Calculated properties

crystal; system; functional; near-Fermi-level density of states (DOS, window half-width ≈ 0.2 eV) [states/eV per atom]; mean carrier speed at the Fermi energy [10⁵ m/s]; spin polarisation in the vicinity of the Fermi level [%]; largest local magnetic moment (spin contribution) [Bohr magnetons]
CsCl-type CoSi; +1.6% [001] uniaxial strain; WC; 0.842; 2.613; -53.25; 0.498